According to LAK ΔSCF on r2SCAN geometries, an O atom (of a hydroxyl; neighbours In at 2.29 Å (which has 6 O), In at 2.34 Å (6 O), In at 2.43 Å (6 O); H at 0.974 Å; 0.97 Å from the defect) at interstitial H (charge +1; as a hydroxyl; nearest metals In at 2.6 Å, In at 2.7 Å, In at 2.7 Å, Ga at 2.9 Å and In at 3.0 Å) in amorphous In-Ga-Zn oxide (In:Ga:Zn = 10:1:1) (remark: a learned potential made the glass; without the cell's charged background, about 0.2 eV higher per unit of positive charge) has an O 1s chemical shift in binding energy, referenced to the average of all O sites in the defect-free film of 1.85 eV. At the ωB97M-V//ωB97X-D3(BJ) level, gaseous ScCl2 (name: scandium dichloride) (remark: not checked against measurements; not a one-electron transition, so may not be a spectrum's first strong band) shows an E(neutral) − E(anion) with both at the neutral equilibrium geometry of 1.56 eV and an anion VDE of 1.56 eV. According to r2SCAN meta-GGA, a Zn atom (neighbours O at 1.96, 2.01, 2.09, 2.12 and 2.16 Å; nearest metal Zn at 2.92 Å) in amorphous 4:2:3 indium-gallium-zinc oxide (undefected host, quenched structure no. 4) (remark: not checked against measurements; a learned potential made the glass) has an initial-state chemical shift of the Zn 1s binding energy from its mean in the defect-free film of -0.25 eV. According to r2SCAN meta-GGA, an O atom (bonded to 2 In and 1 Ga; 2.80 Å from the defect) at an O vacancy (charge 0; the missing O was bonded to 2 In and 1 Ga; nearest metals In at 1.9 Å, In at 1.9 Å, Ga at 3.0 Å, In at 3.1 Å and Ga at 3.5 Å) in a-InGaZnO4 (remark: such values missed their lab check; a learned potential made the glass) has a C_Q(¹⁷O) of 4.77 MHz and a quadrupole asymmetry parameter η of 0.45. At the r2SCAN+rVV10 level, H2S/aminated m-HfO2(001) (3.8 μ-NH2 and 3.8 μ-OH per nm²) (associative (non-dissociative) adsorption at 0.95 nm⁻²) (remark: not checked against measurements; the surface is metastable, as it has a lower form) shows an adsorption energy (negative if bound) of -0.53 eV. According to r2SCAN meta-GGA, LiTaO3 (R3c) (LiNbO3 structure, under uniaxial compressive stress along [10-10]) (remark: not checked against measurements; approximate; only a few wavevectors were tested) has an elastic-instability-limited theoretical strength (true stress) of 48.5 GPa and a compressive strain (L_0 − L)/L_0 at the first loss of stability of 17.6 %. According to HSE06 hybrid DFT, interstitial H in amorphous In-Ga-Zn oxide (In:Ga:Zn = 1:4:1) (mean over 7 sites with 2 Ga around the site, Fermi level at the conduction band minimum, against ½H2) (remark: a learned potential made the glass; not checked against measurements) has a defect formation energy ΔE_f(q = -1) with q = -1 limited to hydride geometries of 1.10 eV. At the transition-state theory on rev-vdW-DF2//r2SCAN+rVV10 level, the reaction SiH3CH3(g) → SiH2CH3* + H* (dissociative adsorption) at two bonded surface atoms (bare Si and bare Si) on H-terminated Si(110) except at the reaction site (1.25 nm² surface cell) (remark: r2SCAN+rVV10 missed its lab check on barriers) shows a log10 of the rate in s⁻¹ per unoccupied site for gas-phase reactant at 1 Torr crossing the barrier at 400 °C of 1.2, a log10 of the rate in s⁻¹ per unoccupied site for gas-phase reactant at 1 Torr crossing the barrier at 600 °C of 1.3, a log10 of the rate in s⁻¹ per unoccupied site for gas-phase reactant at 1 Torr crossing the barrier at 800 °C of 1.4, a log10 of the rate in s⁻¹ per unoccupied site for gas-phase reactant at 1 Torr crossing the barrier at 1000 °C of 1.5, a log₁₀ of the first-order rate constant for reaction from the adsorbed state, in s⁻¹, at 400 °C of 9.2 and a log₁₀ of the first-order rate constant for reaction from the adsorbed state, in s⁻¹, at 600 °C of 9.9. At the LAK on r2SCAN geometries level, an In atom (neighbours O at 2.12, 2.18, 2.20, 2.20, 2.21 and 2.30 Å; nearest metal Zn at 3.11 Å; 6.17 Å from the defect) at an O vacancy holding one H (charge 0; as H on metal; the missing O was bonded to 1 In and 2 Ga; nearest metals Ga at 1.9 Å, In at 2.1 Å, Ga at 2.6 Å, Zn at 2.7 Å and In at 3.3 Å) in amorphous 1:2:1 indium-gallium-zinc oxide (remark: not checked against measurements; a learned potential made the glass; the isotropic part lacks core polarization; this form is never the stable one in HSE06) shows a ¹¹⁵In isotropic hyperfine coupling constant of 46.9 MHz, a ¹¹⁵In A-tensor principal value (smallest by absolute value) of 44.3 MHz, a principal value of A(¹¹⁵In) with the second-largest magnitude of 44.5 MHz and a largest-magnitude eigenvalue of the In-115 hyperfine matrix of 52.0 MHz. At the ωB97M-V//ωB97X-D3(BJ) level, the gas-phase dissociation IrCp(OH2) → Ir(OH2) + Cp (remark: not checked against measurements; includes a large, rough spin-orbit shift; a ground state's spin is unsure) shows a dissociation energy at 0 K of 3.44 eV. According to DD-PBE0 on HSE06 geometries, the point defect Cu_Zr in monoclinic ZrO2 (charge 0, spin 1/2, about C1 symmetry, nucleus: Zr with 7 O at 2.04 to 2.27 Å, 4.74 Å from the atom with the most spin) (remark: not checked against measurements) has an e²qQ/h (⁹¹Zr) of -38.8 MHz. According to rev-vdW-DF2, the surface reaction Ru(CH3)(CO)_ads → Ru(CH3)_ads + CO_ads over Ru(0001) (remark: this method missed its lab check) has an E_a from the adsorbed reactant of 0.30 eV. At the r2SCAN with a full core hole level, an O atom (neighbours Ga at 1.89 Å (which has 4 O), Ga at 2.08 Å (5 O), Zn at 2.09 Å (4 O), Zn at 2.12 Å (5 O)) in amorphous 1:3:2 indium-gallium-zinc oxide (sample 3, generated by quenching, no defect introduced, smeared by 1 eV, energy axis anchored to the peak position measured for ZnO) (remark: such values missed their lab check; a learned potential made the glass) shows an oxygen K-edge photoabsorption onset (defined by σ reaching 0.25 Mb) of 532.39 eV, a centre of gravity of the oxygen K-edge X-ray absorption spectrum over 528–548 eV of 538.38 eV, an O K-edge XANES peak energy (peak 1 of 3) of 534.9 eV, an energy position of oxygen K-edge XANES peak 2 of 3 of 536.4 eV and a photon energy at the 3rd of 3 O K-edge absorption maxima of 541.9 eV. At the r2SCAN-D4//ωB97X-D3(BJ) level, the gas-phase electron-impact dissociative ionization RuI4 + e⁻ → I⁺ + RuI3 + 2e⁻ (remark: not checked against measurements; includes a large, rough spin-orbit shift) shows a thermochemical threshold at 0 K of 12.24 eV. At the r2SCAN (VASP) level, substitutional Al on the Ge site at the (111) intrinsic stacking fault in Ge (Fd-3m) (in the q = -1 charge state) shows a Bader charge of Al at the site nearest the fault plane of 1.8 e, a minimum Al–Ge separation for the site nearest the fault plane of 2.456 Å, an off-site shift Δr(Al) at the site closest to the fault of 0.00 Å, a Bader charge of Al far from the fault of 1.8 e, a d_min(Al–Ge) far from the fault of 2.451 Å and an Al off-site displacement (far from the fault plane) of 0.00 Å. At the r2SCAN-D4//ωB97X-D3(BJ) level, the gas-phase dissociation SiMeF → SiMe + F (remark: not checked against measurements) shows a dissociation energy at 0 K of 6.21 eV.